GGA-PBEsol gives a random distribution of Si on the Zr sublattice of ZrN (space group Fm-3m, No. 225) (12.0 defects per 100 lattice sites, i.e. 24% of the Zr sublattice) (remark: the lattice partly rebuilt itself on relaxing) a density ρ of 6.54 g cm⁻³ and a volumetric strain with respect to the ideal crystal with an equal number of sites (error bar of at least 0.5 percentage points) of -3.3 %.
rev-vdW-DF2 predicts that solid Ga(tBu)3 (hypothetical P21/c molecular crystal with the packing of its Al counterpart, primitive cell with Z = 8, disorder represented by an ordered model) has a density ρ of 1.179 g cm⁻³ and a unit cell dimension along the unique axis of 10.155 Å.
r²SCAN+rVV10 gives ZrO2 with the monoclinic P21/c structure, Ga acceptors on 12.5% of the cation sublattice, O-site vacancies (3.12%) providing charge compensation (in-plane lattice fixed to the polar phase's (111) plane at +2% biaxial strain, most stable orientation of this phase, one Zr28Ga4O62 special quasirandom structure) a density ρ of 5.885 g cm⁻³ and an effective polar optical phonon frequency of 328 cm-1.
r²SCAN+rVV10 gives Sn-doped m-Hf0.5Zr0.5O2 (P21/c), 12.5 cat% Sn (σ = 0, single SQS configuration, Hf14Zr14Sn4O64) a density ρ of 7.896 g cm⁻³ and an effective polar optical phonon frequency of 345 cm-1.
r²SCAN+rVV10 predicts that wurtzite-type AlN with zinc substituted on 33.3% and vanadium on 16.7% of the cation sites (σ = 0, single SQS configuration, Al24Zn16V8N48) has a density ρ of 4.370 g cm⁻³.
r²SCAN+rVV10 predicts that wurtzite-type ZnO with lithium substituted on 8.33% and scandium on 8.33% of the cation sites (σ = 0, single SQS configuration, Zn40Li4Sc4O48) has a density ρ of 5.280 g cm⁻³, an effective polar optical phonon frequency in the plane normal to c of 407 cm-1 and a c-axis effective polar phonon wavenumber of 337 cm-1.
r²SCAN+rVV10 predicts that monoclinic (P21/c) ZrO2 with N on 3.12% of the anion sites and compensating vacancies on 1.56% of the O sites (clamped to the polar phase's (111) plane at +2% biaxial strain, in its own lowest orientation, Zr32O61N2 cell) has a density ρ of 5.973 g cm⁻³ and an effective polar optical phonon frequency of 342 cm-1.
GGA-PBEsol predicts that randomly distributed Al vacancies in AlAu (space group P21/m, No. 11) (6.0 defects per 100 lattice sites, i.e. 12% of the Al sublattice) (remark: the perfect host distorts too; a cell changed shape, which a film might not allow) has a density ρ of 11.2 g cm⁻³ and a volumetric strain with respect to the ideal crystal with an equal number of sites (error bar of at least 0.5 percentage points) of -3.3 %.
r²SCAN+rVV10 gives wurtzite-type AlN with magnesium substituted on 8.33% and titanium on 8.33% of the cation sites ((0001) layer biaxially strained by -3%, one Al40Mg4Ti4N48 quasirandom cell, no configurational averaging) a density ρ of 3.443 g cm⁻³, an effective polar optical phonon frequency in the plane normal to c of 691 cm-1 and a c-axis effective polar phonon wavenumber of 618 cm-1.
r²SCAN+rVV10 predicts that the tetragonal (P42/nmc) phase of HfO2 doped with Y on 18.8% of cation sites, with 4.69% of the O sites vacant for charge compensation (σ = 0, single SQS configuration, Hf26Y6O61) (remark: the tetragonal cell is distorted, and is tetragonal only on average; nearer to cubic than to tetragonal) has a density ρ of 9.512 g cm⁻³ and an effective polar optical phonon frequency of 246 cm-1.
r²SCAN+rVV10 predicts that tungsten-doped monoclinic HfO2, S.G. P21/c, cation-site fractions 6.25% W and 3.12% compensating vacancies (σ = 0, single SQS configuration, Hf29W2O64) has a density ρ of 10.050 g cm⁻³ and an effective polar optical phonon frequency of 342 cm-1.
r²SCAN+rVV10 gives wurtzite-type AlN substituted with calcium on 6.25% of the cation sites and compensating nitrogen vacancies on 2.08% of the nitrogen sites (σ = 0, single SQS configuration, Al45Ca3N47) a density ρ of 3.217 g cm⁻³, an effective polar optical phonon frequency in the plane normal to c of 634 cm-1 and a c-axis effective polar phonon wavenumber of 521 cm-1.
r²SCAN+rVV10 gives w-AlN:Sc with Sc at 41.7% of cation sites ((0001) layer biaxially strained by +2%, one Al28Sc20N48 quasirandom cell, no configurational averaging) a density ρ of 3.409 g cm⁻³, an effective polar optical phonon frequency in the plane normal to c of 589 cm-1 and a c-axis effective polar phonon wavenumber of 407 cm-1.
r²SCAN predicts that amorphous Ru72B28 (remark: not checked against measurements; a learned potential made the glass) has a density of 10.73 g/cm³ and a rough bulk modulus of 310 GPa.
r²SCAN+rVV10 predicts that ZrO2:Sc,V (3.12 and 3.12 cat%, respectively) in the monoclinic P21/c phase (σ = 0, single SQS configuration, Zr30ScVO64) has a density ρ of 5.723 g cm⁻³ and an effective polar optical phonon frequency of 341 cm-1.
r²SCAN+rVV10 predicts that the tetragonal (P42/nmc) phase of ZrO2 doped with Zn on 3.12% of cation sites, with 1.56% of the O sites vacant for charge compensation (in-plane lattice fixed to the polar phase's (111) plane at -2% biaxial strain, most stable orientation of this phase, one Zr31ZnO63 special quasirandom structure) has a density ρ of 6.072 g cm⁻³ and an effective polar optical phonon frequency of 220 cm-1.
r²SCAN+rVV10 predicts that wurtzite GaN with Gd on 8.33% of the cation sites ((0001) film at +3% biaxial strain, one quasi-random Ga44Gd4N48 cell) has a density ρ of 6.138 g cm⁻³, an effective polar optical phonon frequency in the plane normal to c of 488 cm-1 and a c-axis effective polar phonon wavenumber of 467 cm-1.
r²SCAN+rVV10 gives w-GaN:Sc with Sc at 20.8% of cation sites (σ = 0, single SQS configuration, Ga38Sc10N48) a density ρ of 5.488 g cm⁻³, an effective polar optical phonon frequency in the plane normal to c of 545 cm-1 and a c-axis effective polar phonon wavenumber of 493 cm-1.
r²SCAN+rVV10 gives tetragonal (P42/nmc) ZrO2 with La on 12.5% of the cation sites and F on 6.25% of the anion sites (stress-free, one quasi-random Zr28La4O60F4 cell) (remark: the tetragonal cell is distorted, and is tetragonal only on average) a density ρ of 6.101 g cm⁻³ and an effective polar optical phonon frequency of 234 cm-1.
GGA-PBEsol predicts that anti-site disordering in RhSi (space group Pnma, No. 62) (LRO parameter 0.76, ordered = 1, random = 0) (remark: the lattice partly rebuilt itself on relaxing; a cell changed shape, which a film might not allow) has a density ρ of 7.78 g cm⁻³ and a volumetric strain with respect to the ideal crystal with an equal number of sites (error bar of at least 0.5 percentage points) of 3.5 %.
r²SCAN+rVV10 gives Hf0.5Zr0.5O2 (polar orthorhombic Pca2₁) doped with Sc on 12.5% of the cation sublattice and charge-balanced by vacancies on 3.12% of O sites ((111) layer biaxially strained by 0%, one Hf14Zr14Sc4O62 quasirandom cell, no configurational averaging) a density ρ of 7.667 g cm⁻³ and an effective polar optical phonon frequency of 266 cm-1.
r²SCAN+rVV10 predicts that polar orthorhombic (Pca21) ZrO2 with Y on 3.12% of the cation sites and Ta on 3.12% of the cation sites (stress-free, one quasi-random Zr30YTaO64 cell) has a density ρ of 6.158 g cm⁻³ and an effective polar optical phonon frequency of 304 cm-1.
r²SCAN+rVV10 predicts that ZrO2 (polar orthorhombic Pca2₁) doped with Ba on 6.25% of the cation sublattice and charge-balanced by vacancies on 3.12% of O sites (σ = 0, single SQS configuration, Zr30Ba2O62) has a density ρ of 6.011 g cm⁻³ and an effective polar optical phonon frequency of 291 cm-1.
GGA-PBEsol predicts that anti-site disordering in IrSi (space group Pnma, No. 62) (LRO parameter 0.76, ordered = 1, random = 0) (remark: the lattice partly rebuilt itself on relaxing; a cell changed shape, which a film might not allow) has a density ρ of 12.6 g cm⁻³ and a volumetric strain with respect to the ideal crystal with an equal number of sites (error bar of at least 0.5 percentage points) of 3.1 %.
r²SCAN+rVV10 predicts that wurtzite-type GaN with calcium substituted on 8.33% and hafnium on 8.33% of the cation sites ((0001) layer biaxially strained by +2%, one Ga40Ca4Hf4N48 quasirandom cell, no configurational averaging) has a density ρ of 6.078 g cm⁻³, an effective polar optical phonon frequency in the plane normal to c of 497 cm-1 and a c-axis effective polar phonon wavenumber of 456 cm-1.
r²SCAN+rVV10 predicts that polar orthorhombic (Pca21) ZrO2 with Sc on 12.5% of the cation sites and Ta on 12.5% of the cation sites (σ = 0, single SQS configuration, Zr24Sc4Ta4O64) has a density ρ of 6.411 g cm⁻³ and an effective polar optical phonon frequency of 307 cm-1.
r²SCAN+rVV10 gives monoclinic (P21/c) Hf0.5Zr0.5O2 (clamped to the polar phase's (001) plane at +3% biaxial strain, in its own lowest orientation, one quasi-random Hf16Zr16O64 cell) a density ρ of 7.860 g cm⁻³ and an effective polar optical phonon frequency of 340 cm-1.
r²SCAN+rVV10 gives tetragonal HfO2 (P42/nmc) whose O sites are 3.12% vacant, uncompensated (Hf32O62 supercell in its lowest-energy orientation, clamped to the 0% biaxially strained (001) plane of the polar phase) a density ρ of 10.533 g cm⁻³ and an effective polar optical phonon frequency of 143 cm-1.
r²SCAN+rVV10 predicts that tetragonal HfO2 in P42/nmc with La at 12.5% and Ge at 6.25% of the cation sites and O vacancies at 3.12% of the O sites for charge neutrality (σ = 0, single SQS configuration, Hf26La4Ge2O62) (remark: the tetragonal cell is distorted, and is tetragonal only on average) has a density ρ of 9.613 g cm⁻³ and an effective polar optical phonon frequency of 254 cm-1.
rev-vdW-DF2 predicts that solid Al(NMe3)2Cl2H (molecular crystal, space group Pnma, 4 formula units per primitive cell) has a density ρ of 1.271 g cm⁻³, a shortest lattice parameter of 9.097 Å, a second-longest unit-cell edge of 10.411 Å and a longest lattice parameter of 11.982 Å.
r²SCAN+rVV10 gives tetragonal (P42/nmc) ZrO2 with Si on 6.25% of the cation sites (clamped to the polar phase's (111) plane at -3% biaxial strain, in its own lowest orientation, one quasi-random Zr30Si2O64 cell) (remark: the tetragonal cell is distorted, and is tetragonal only on average) a density ρ of 5.947 g cm⁻³ and an effective polar optical phonon frequency of 266 cm-1.
r²SCAN+rVV10 gives wurtzite AlN with In on 4.17% of the cation sites and Y on 4.17% of the cation sites (stress-free, one quasi-random Al44In2Y2N48 cell) a density ρ of 3.624 g cm⁻³, an effective polar optical phonon frequency in the plane normal to c of 646 cm-1 and a c-axis effective polar phonon wavenumber of 586 cm-1.